Simulation summary

- CF₃C(O)O/Ru(0001): RPBE//rev-vdW-DF2 (remark: the same calculation in rev-vdW-DF2 missed its lab check) energy of formation from H₂O(g), CH₄(g), HF(g) and H₂(g) 4.73 eV
- interstitial F in amorphous In-Ga-Zn oxide (In:Ga:Zn = 2:1:3), at a site where it rests at charge -1 as a fluoride ion, with F bonded to Ga at 2.00 Å, Zn at 2.05 Å, In at 2.37 Å, Fermi level at the conduction band minimum, against ½F2: HISS (remark: a learned potential made the glass; not checked against measurements; one site in one model) ΔEf (charge -1) -3.49 eV
- MoF adsorbed on Mo(110) precovered with 7.1 N per nm², 1.12 nm² cell: r2SCAN+rVV10//rev-vdW-DF2 (remark: the same calculation in rev-vdW-DF2 missed its lab check on clean surfaces) reaction energy of formation from solid molybdenum, gaseous HF and gaseous H₂ -0.81 eV, change in E_ads with respect to the pristine surface (positive = less strongly bound) -0.40 eV
- F interstitial in 3:1:1 (In:Ga:Zn) amorphous In-Ga-Zn oxide, at a site where it rests at charge -1 as a fluoride ion, with F bonded to In at 2.15 Å, In at 2.27 Å, Fermi level at the conduction band minimum, against ½F2: r²SCAN (remark: a learned potential made the glass; not checked against measurements; one site in one model) ΔEf (charge -1) -3.19 eV